Simulation summary

Formula & Space group & Case & Method & Remark & Result \\
\hline
clean NiAl(110) & - & surface Al atom (bonded to 6 Ni and 3 Al, and to O of the adsorbate; 0.1 Å above the adsorbate-free surface's top heavy atom) beside reacted W(CO)6 (split into C5O5W (on Al and Ni) and CO (on Ni)), adsorbate coverage of 1.08 per nm² & r²SCAN+rVV10 & other products may be lower & d$_{min}$(Al–Ni) 2.41 Å; Al-Ni bond length (max) 2.62 Å; shortest Al–Al bond length 2.78 Å; upper end of the Al–Al bond-length range 2.98 Å; bond length between surface Al and adsorbate O 1.97 Å \\
freestanding (111)-oriented Hf$_{0.5}$Zr$_{0.5}$O$_2$ thin film 5 cation layers thick, cut from the ferroelectric orthorhombic Pca2_1 phase & - & polar axis c, Hf and Zr in alternate planes, at -3% biaxial strain, with 1 × (OH⁻ added on the positive face and H⁺ added on the negative face) per 43 Å² cell & r²SCAN+rVV10 & not checked against measurements & distance between cation planes 1 and 2, counting from the positively polarised side 3.028 Å; distance between cation planes 2 and 3, counting from the positively polarised side 3.015 Å; distance between cation planes 3 and 4, counting from the positively polarised side 3.028 Å; distance between cation planes 4 and 5, counting from the positively polarised side 3.021 Å \\
ZB GaAs & - & substitutional Ca on the Ga site & DD-RSH-CAM & this method missed its lab check & maximum stable charge state 1 e \\
an extra C atom in amorphous Ta36Si14N50 & - & in one cell, at the highest saddle of the easiest endless path, with nearby atoms N 1.37, Ta 2.05, Ta 2.15, Ta 2.43 Å away, without zero-point energy & r²SCAN & not checked against measurements; for H in metallic glasses such barriers are mostly above the measured ones; a learned potential made the glass & activation energy of permeation (per atom, from diamond) 3.33 eV; diffusion activation energy 3.23 eV \\
amorphous-phase InGaZnO$_4$ & - & Zn atom (bonded to 4 O; 3.40 Å from the defect) at interstitial H (charge +1; as a hydroxyl; nearest metals Ga at 2.3 Å, Zn at 2.6 Å, In at 2.8 Å, In at 2.9 Å and In at 3.0 Å) & LAK on r²SCAN geometries & such values missed their lab check; a learned potential made the glass; includes a lasting rearrangement of the glass & ⁶⁷Zn quadrupolar coupling constant C_Q 24.3 MHz \\
metathesis reaction SiCl(CH$_3$)$_3$ + BH$_3$ → SiH(CH$_3$)$_3$ + BH$_2$Cl in the gas phase & - & - & PW6B95-D3(BJ)//ωB97X-D3(BJ) & not checked against measurements & ΔH$_{rxn}$ at 298 K 11.8 kJ/mol \\
the gas-phase abstraction Pt(acac)2 + H → Pt(CH3C(O)CHC(CH2)O)(acac) + H2 & - & acac: acetylacetonate & ωB97M-V//ωB97X-D3(BJ) & - & Eckart tunneling correction factor for the highest transition state at 100 °C 4.7; Eckart tunneling correction factor for the highest transition state at 200 °C 2.6; Eckart tunneling correction factor for the highest transition state at 300 °C 1.9; Eckart tunneling correction factor for the highest transition state at 400 °C 1.6 \\
amorphous Al2O3 with 7.2 OH per nm² & - & surface O atom (bonded to H and 2 Al; donating an H bond to Cl; 2.4 Å below the adsorbate-free surface's top heavy atom) beside intact adsorbed AlMe2Cl, coverage 0.90 per nm² & HSE06 ΔSCF on r²SCAN+rVV10 geometries & its lab check passed, but had no case like this; one small patch, and a learned potential made the glass; the surface is metastable, as it has a lower form; a bond of the surface opens & O 1s BE (vs. E$_{vac}$ of the adsorbate-free surface, one-point calibration to experiment) 538.33 eV; O 1s BE shift from the substrate signal 2.34 eV \\
amorphous-phase Ga$_2$O$_3$ & - & Ga atom (neighbours O at 1.85, 1.85 and 1.86 Å; H at 1.57 Å; nearest metal Ga at 3.06 Å; 1.57 Å from the defect) at an O vacancy holding one H (charge +1; as H on metal; the missing O was bonded to 4 Ga; nearest metals Ga at 1.8 Å, Ga at 2.1 Å, Ga at 2.2 Å, Ga at 2.3 Å and Ga at 3.4 Å) & r²SCAN & such values missed their lab check; a learned potential made the glass & nuclear quadrupole coupling constant C_Q of ⁷¹Ga 16.5 MHz; η$_Q$ 0.76 \\
CH$_2$C(O)CHC(CH)O* → CH$_2$C(O)CHC(C)O* + H* on Mo(321) & - & - & r²SCAN+rVV10//rev-vdW-DF2 & not checked against measurements & energy of reaction with all species adsorbed separately -0.69 eV \\
4H-SiC & - & substitutional Au on the Si site, minimum-energy configuration at every charge state & HSE06 & it may have changed its form; not checked against measurements & (+1/0) charge transition level above the VBM at +2% biaxial strain in the (001) plane 0.448 eV \\
amorphous indium gallium zinc oxide with an atomic ratio of In:Ga:Zn = 3:1:1 & - & In atom (bonded to 4 O; 3.79 Å from the defect) at interstitial H (charge -1; as a hydroxyl; nearest metals In at 2.6 Å, In at 2.6 Å, In at 3.2 Å, Ga at 3.3 Å and Zn at 3.7 Å) & r²SCAN & not checked against measurements; a learned potential made the glass; metals trap two of the electrons, and in HSE06 such forms are almost never as stable as charge +1; without the cell's charged background, about 0.2 eV higher per unit of positive charge; with the core hole its sign may differ & initial-state ΔBE(In 1s) vs. the In mean in the defect-free film -0.12 eV; In 1s binding energy shift without final-state effects, relative to the same atom in the absence of the defect 0.01 eV \\
elementary step cyclo[CH(SiI)CHCHCHCH]_ads → Cp_ads + SiI_ads at the silicon-terminated CoSi$_2$(111) surface & - & - & harmonic transition-state theory on rev-vdW-DF2 & this method missed its lab check on barriers & log10 k$_f$(200 °C) in s⁻¹ 8.3; log10 k$_f$(300 °C) in s⁻¹ 9.4; log10 k$_f$(400 °C) in s⁻¹ 10.1; log10 of the reverse rate constant in s⁻¹ at 300 °C, per site at unit coverages 8.2 \\
amorphous ternary oxide containing gallium and zinc in a mole ratio of 1 to 5 & - & O atom (neighbours Zn at 1.96 Å (which has 4 O), Zn at 2.01 Å (4 O), Zn at 2.06 Å (4 O), Zn at 2.08 Å (4 O); 2.47 Å from the defect) with the most spin in its sphere at interstitial H (charge 0; as H on metal; nearest metals Zn at 1.7 Å, Zn at 1.8 Å, Zn at 3.0 Å, Zn at 3.2 Å and Zn at 3.3 Å) & r²SCAN & a learned potential made the glass; this form is never the stable one in HSE06 & one-third of the trace of the ¹⁷O hyperfine tensor -35.0 MHz; ¹⁷O hyperfine coupling A$_{xx}$ (smallest-magnitude principal value) -4.0 MHz; ¹⁷O hyperfine tensor eigenvalue of second-largest magnitude -5.0 MHz; ¹⁷O hyperfine principal value (largest in magnitude) -95.0 MHz \\
an adlayer of SiH3 on Ru(0001) & - & 1.02 nm² cell & rev-vdW-DF2 & a forced packing, past saturation & E$_f$ per adsorbate at 7.9 nm⁻² (average, referenced to SiH$_4$(g) and H$_2$(g)) -1.65 eV \\
gas-phase reaction Pt(MeCp)Me3 + H2 → Pt(MeCp)HMe2 + CH4 & - & - & PBE0-D3(BJ) & not checked against measurements; oxidative addition wasn't searched & Δ‡H (one step, 298 K, from separated reactants) 160.2 kJ/mol; activation entropy ΔS‡ at 298 K and 1 bar, elementary step, referenced to the isolated reactants -116 J/(mol K) \\
the reaction PF2* → PF* + F* on Ru/Si-terminated CsCl-type RuSi(110) & - & - & harmonic transition-state theory on r²SCAN+rVV10//rev-vdW-DF2 & the same calculation in rev-vdW-DF2 missed its lab check on barriers & log10 k$_f$(200 °C) in s⁻¹ 3.2; log10 k$_f$(300 °C) in s⁻¹ 4.9; log10 k$_f$(400 °C) in s⁻¹ 6.1; log10 of the reverse rate constant in s⁻¹ at 300 °C, per site at unit coverages 6.5 \\
Zn at the coincidence interface of Ru(0001) with N-terminated TiN(111) & - & most stable site, one solute atom per 1.01 nm², matched at 16:13 surface cells, rotated by 13.9°, TiN strained by 0.3% and 0.3% & r²SCAN & an idealized interface, with no sites tried inside the TiN & closest Zn-N separation at the solute atom 2.29 Å; closest Zn-Ru separation at the solute atom 2.64 Å; closest Zn-Ti separation at the solute atom 3.04 Å; QTAIM charge of the Zn solute 0.64 e; Voronoi cell volume of the Zn solute 13.0 Å³ \\
pristine p(2×2)-reconstructed Si(100) with buckled dimers & - & surface Si atom (bonded to 3 Si, and to I of the adsorbate; 0.3 Å below the adsorbate-free surface's top heavy atom; one of 4 alike) beside reacted SiI4 (split into I2Si (on Si) and 2 × I (on Si)), adsorbate coverage of 0.85 per nm² & HSE06 ΔSCF on r²SCAN+rVV10 geometries & its lab check passed, but had no case like this; other products may be lower & Si 2p3/2 BE (vs. E$_{vac}$ of the adsorbate-free surface, one-point calibration to experiment) 104.95 eV; Si 2p3/2 BE shift from the substrate signal 0.66 eV \\
adsorbed Ag monomer on graphene & - & - & transition-state theory on rev-vdW-DF2 & the same calculation in r2SCAN+rVV10 missed its lab check on barriers; the prefactor is assumed, and may be tenfold off; only a scale, as the barrier is under 3 kT & per-path rate constant for hopping in the lowest-barrier direction at 25 °C 6.2e+12 s⁻¹; per-path rate constant for hopping in the lowest-barrier direction at 100 °C 7.8e+12 s⁻¹; per-path rate constant for hopping in the lowest-barrier direction at 250 °C 1.1e+13 s⁻¹; per-path rate constant for hopping in the lowest-barrier direction at 400 °C 1.4e+13 s⁻¹ \\
MgF$_2$ & P4$_2$/mnm & cleavage on the (100) plane, rutile-type, interlayer spacing 0.49 Å at the cleavage plane, F as the top layer of each surface & PBEsol on rescaled r²SCAN geometries & not checked against measurements & relaxed W$_{sep}$ (1×1 cell, total for the two surfaces) 1.52 J/m^2; sum of the unrelaxed surface energies of the two cleavage faces (γ$_1$ + γ$_2$) 1.956 J/m^2; σ$_{max}$ of the rigid traction–separation curve (estimated at the r²SCAN peak position) 14.9 GPa \\
YAl$_3$N$_4$ & Cm & substitutional Si on the N site, ordered alloy, Wyckoff position 2a, coordinated by 4 Al at an average distance of 2.02 Å & r²SCAN & this charge state isn't settled & QTAIM charge of the Si atom with the defect in the +5 charge state 1.90 e; QTAIM charge of the Si atom with the defect in the +4 charge state 1.82 e; QTAIM charge of the Si atom with the defect in the +2 charge state -0.65 e; QTAIM charge of the Si atom with the defect in the 0 charge state -2.18 e; QTAIM charge of the Si atom with the defect in the -1 charge state -2.72 e \\
Ni single atom + V_Se(top) in free-standing InSe monolayer & - & activated state for permeation through the membrane & r²SCAN+rVV10 & - & E$_{def}$(sheet) 0.84 eV \\
reaction cyclo[CCHCCHCH]* → CHCCHCHC* on N-terminated ε-TaN(10-11) & - & - & rev-vdW-DF2 & this method missed its lab check & forward activation barrier from the adsorbed reactant 1.17 eV \\